Calculations on a Si atom (bonded to 1 H at 1.49 Å and 3 Si at 2.27 to 2.36 Å; bonded to the added H; 2.0 Å into the Si from the interface) at a Si vacancy with added 2 H (charge +2; 2.9 Å into the Si from the interface) in a stack of SiO2/Si(001) (model 3) with HSE06 hybrid DFT (remark: one small model of the interface; atoms move off their sites) yield a net charge on Si from ground-state IAO population analysis of 0.02 e.

With HSE06 hybrid DFT, we obtain for a Si atom (bonded to 1 H at 1.48 Å, 1 N at 1.77 Å and 2 C at 1.91 to 1.92 Å; 3.4 Å from the defect's centre; 0.7 Å into the 4H-SiC from the interface) at interstitial H (charge +1; at the interface) in a stack of nitrided SiO2 film on a 4H-SiC(11-20) substrate (remark: one small model of the interface) a net charge on Si from ground-state IAO population analysis of 1.02 e.